Calculated properties

Task: estimate the r2SCAN+rVV10 result for the cesium palladium bromide Cs₃PdBr₅ [#127].
Answer: conduction-band effective mass parallel to the ab plane 46 m_0 and effective mass of electrons along the crystallographic c axis 3.7 m_0

Q: What does r2SCAN+U give for the sodium plutonium bromide NaPu₂Br₆ [#146]?
A: The formation enthalpy is -1.9 eV/atom.